a fit to the RPA's screening (on r²SCAN's bands) run on orthorhombic MgH(BH₄) (P2₁2₁2₁, orthorhombic) finished: range-separation parameter = 1.11 Å⁻¹
a fit to the RPA's screening (on r²SCAN's bands) run on NaAgS (Cmcm) finished: range-separation parameter = 1.23 Å⁻¹
a fit to the RPA's screening (on r²SCAN's bands) run on orthorhombic Mg₃PoS₂ (Cmc2₁, orthorhombic) finished: range-separation parameter = 1.14 Å⁻¹
a fit to the RPA's screening (on r²SCAN's bands) run on monoclinic lutetium tungsten molybdenum oxide Lu₄W₃Mo₃O₂₄ (C2, monoclinic) finished: range-separation parameter = 1.41 Å⁻¹
a fit to the RPA's screening (on r²SCAN's bands) run on trigonal sodium silver bromide Na₂AgBr₃ (P3̄m1, trigonal) finished: range-separation parameter = 1.20 Å⁻¹
a fit to the RPA's screening (on r²SCAN's bands) run on AgAlTe2 (I-42d) finished: range-separation parameter = 1.17 Å⁻¹
a fit to the RPA's screening (on r²SCAN's bands) run on tetragonal lithium gallium selenide (LiGaSe₂) (I4̄2d, tetragonal) finished: range-separation parameter = 1.17 Å⁻¹
a fit to the RPA's screening (on r²SCAN's bands) run on trigonal bismuth magnesium aluminum selenide BiMg₂AlSe₅ (P3m1, trigonal) finished: range-separation parameter = 1.18 Å⁻¹
a fit to the RPA's screening (on r²SCAN's bands) run on rhombohedral cesium gold sulfide CsAu₃S₂ (R3̄m, rhombohedral) finished: range-separation parameter = 1.16 Å⁻¹
a fit to the RPA's screening (on r²SCAN's bands) run on cubic Tl₂SiCl₆ (Fm3̄m, cubic) finished: range-separation parameter = 1.28 Å⁻¹
a fit to the RPA's screening (on r²SCAN's bands) run on matlockite (lead chlorofluoride) (P4/nmm, tetragonal) finished: range-separation parameter = 1.30 Å⁻¹
a fit to the RPA's screening (on r²SCAN's bands) run on cubic barium hexafluorosilicate (BaSiF₆) (F4̄3m, cubic) finished: range-separation parameter = 1.43 Å⁻¹